{"formula": "H2O2-induced Sn–N bond breaking without O–O dissociation at an oxidized tin nitride surface in water (cluster model: Sn(OH)3-NHSn(OH)3)", "case": "3 further explicit waters, etchant at 1 mol/L, an alternative to the lowest path found, a path on which the metal first binds the new group", "xc": "PBE0-D3(BJ)/SMD//B3LYP-D4", "remark": "this method missed its lab check; rough, as a constrained structure stands in for a saddle; the metal has fewer neighbors than in many solids, so may react far more easily than its film; the metal may hold too few waters; ωB97M-V's barriers on metals are below measured ones; forms with a further bridge, which can be much lower, were left out", "ΔG‡(25 °C, largest rise from reactants or any earlier minimum) [kJ/mol]": 71.6}